Computed values

CdMgPb2Se6Sn2 (#5) was studied in LAK, where its median optical transition energy equals 3.245 eV.
A neutral tellurium monovacancy (VTe) (site 2 of 2) in S2SeTe2Zn5 (#160) (40-atom supercell, elemental reference states) was studied in MS-PBEl (remark: doubtful: it includes the strain energy of another functional's geometry), where its formation energy equals 2.70 eV.
N7Sc5Y2 (#71) was studied in hybrid DFT (HSE06), where its computed largest energy gap near the Fermi level equals 0.937 eV and its computed HOMO-LUMO energy gap ΔEHL equals 0.937 eV.
Within MS-B86bl, cadmium substituting for palladium (CdPd) in 1T-palladium ditelluride (16.7% Cd doping) is found to have a near-Fermi-level density of states (DOS, window half-width ≈ 0.4 eV) of 0.479 states/eV per atom.
Al6NiRh5 (#71) was studied in DFT (r2SCAN) (remark: doubtful: the average over energy may be far from the value at the Fermi level itself, and can even change the other way), where its near-Fermi-level density of states (DOS, window half-width ≈ 0.4 eV) equals 0.380 states/eV per atom.
The (010) face of Se4Sn5 (#14) (d_slab = 8.5 Å) was studied in hybrid DFT (HSE06), where its E_vac − EF equals 4.47 eV.
The (100) surface of MgLaSn (I4/mmm) (9.1 Å film) was studied in hybrid DFT (HSE06) (remark: doubtful: it includes the strain energy of another functional's geometry), where its γ_surf equals 1.09 J/m2.
Within hybrid DFT (HSE06), a (110) film of Nb8Pt (roughly 14 angstroms thick) is found to have an E_vac − EF of 4.56 eV.
Within MACE-MPA-0 (machine-learned potential), potassium substituting for barium (KBa) (10-fold site) in BaIrO3 (barium iridium trioxide) (#15) (on 1 of 6 sublattice sites) is found to have a ΔE_sub of 2.64 eV.
A neutral silicon monovacancy (VSi) (site 14 of 14) in GeSi14Sn (#160) (simulation box of 48 atoms) was studied in DFT (PBEsol), where its computed HOMO-LUMO energy gap ΔEHL equals 0.000 eV.
Ag2HgI4 (silver mercuric iodide) (#121) was studied in DFT (PBEsol), where its formation energy from the elements equals -0.42 eV per atom.
Al6N4AsP (Cm) was studied in DFT (r2SCAN), where its transverse acoustic velocity vT in polycrystalline form equals 5.061 km s⁻¹ and its elastic Debye temperature θD equals 709.0 K.
The (100) face of U2W (#139) (d_slab = 5.1 Å) was studied in PBEsol+D3(BJ), where its near-Fermi-level density of states (DOS, window half-width ≈ 0.2 eV) equals 2.991 states/eV per atom.
Within HISS, Rb substituting for Ba in BaAuGe (P63/mmc) (25% Rb) is found to have a near-Fermi-level density of states (DOS, window half-width ≈ 0.4 eV) of 0.612 states/eV per atom.
NbNi3 (R-3m) was studied in PET-OMat-S (machine-learned potential), where its lowest Γ-point phonon frequency excluding acoustic modes (imaginary reported as negative) equals 98.75 cm⁻¹.
Within r2SCAN+rVV10, C2Mn3PtV2 (#8) (remark: doubtful) is found to have a formation energy from the elements of -0.32 eV per atom.
CuNi8 (#139) was studied in DFT (PBEsol), where its transverse acoustic velocity vT in polycrystalline form equals 3.239 km s⁻¹ and its elastic Debye temperature θD equals 492.7 K.
The (100) face of K2O4PtRb (#119) (d_slab = 12.7 Å) was studied in DFT (PBEsol), where its γ_surf equals 0.51 J/m2.
Within DFT (LDA), a neutral vanadium monovacancy (v_V) (next to 6 N) in CN4Ti3V2 (#107) (50-atom supercell, elemental reference states) (remark: doubtful: it includes the strain energy of another functional's geometry) is found to have a formation energy of 2.18 eV.
The (100) face of AgIn2PSe2 (#119) (d_slab = 8.4 Å) was studied in MS1, where its electron affinity (EA) equals 4.49 eV.
Within HLE16, lead substituting for gallium (PbGa) in GaInSSe (#12) (on 1 of 6 sublattice sites) is found to have a computed HOMO-LUMO energy gap ΔEHL of 0.820 eV.
Within PET-OMat-S (machine-learned potential), O5VW (#85) is found to have a Voigt–Reuss–Hill shear modulus of 18.14 GPa, a polycrystalline Young's modulus (Hill) of 46.52 GPa, an elastic stiffness coefficient c11 of 135.5 GPa, an elastic stiffness coefficient c12 of 41.72 GPa, an elastic stiffness coefficient c13 of 27.00 GPa and an elastic stiffness coefficient c33 of 18.95 GPa.
Within DFT (r2SCAN), a neutral Ir vacancy (site 2 of 3) in TaIr5 (Cmmm) (36-atom cell, Ta-rich) (remark: doubtful) is found to have a formation energy of 1.73 eV.
Within r2SCAN+SOC, a sheet of PdPtSe4 (#12) (1 layer thick) is found to have an IP of 5.62 eV.
Within HISS, phosphorus substituting for sulfur (PS) (site 1 of 3) in Ba2HfS4 (#11) (on 1 of 16 sublattice sites) (remark: doubtful) is found to have a computed largest energy gap near the Fermi level of 1.713 eV.
CuF6MgNa (#149) was studied in PBEsol+DMFT, where its largest paramagnetic-state d-shell local moment at long times equals 1.789 μ_B and its largest instantaneous d-shell magnetic moment equals 1.838 μ_B.
The (110) face of AuPdSn (#107) (d_slab = 7.5 Å) was studied in HSE12s, where its computed energy gap equals 0.00 eV.
The (010) surface of In2GaP2Sb (Imm2) (18.8 Å film) was studied in vdW-DF-C09, where its computed energy gap equals 0.64 eV.
The (001) face of AgCaS3Y (#11) (d_slab = 8.8 Å) was studied in HSEsol, where its IP equals 5.73 eV.
Within r2SCAN+D3(BJ), a neutral platinum monovacancy (VPt) (site 1 of 3) in Pt3S4Se4Ta (#156) (36-atom supercell, elemental reference states) is found to have a formation energy of 4.14 eV.
Within DFT (r2SCAN), lead substituting for copper (PbCu) in wurtz-stannite Cu2MgS4Si (on 1 of 8 sublattice sites) is found to have a length of lattice vector a of 7.485 Å, a length of lattice vector b of 6.586 Å, a unit cell dimension c of 6.311 Å, an average distance from the impurity site to the 4 nearest atoms of 2.820 Å and a ΔV_atom/V_atom of 4.344 %.
Within DFT (r2SCAN), antimony substituting for germanium (SbGe) in AsCdGeP (#5) (on 1 of 10 sublattice sites) (remark: doubtful) is found to have a ΔE_sub of 1.26 eV.